Simulation summary

When a Ga atom (bonded to 5 O at 1.88 to 2.12 Å) in amorphous In-Ga-Zn-O (In:Ga:Zn = 2:1:1) (quenched sample no. 1, free of defects) is calculated with r²SCAN with semicore states (remark: such values missed their lab check; a learned potential made the glass), the C_Q(⁷¹Ga) is -28.6 MHz.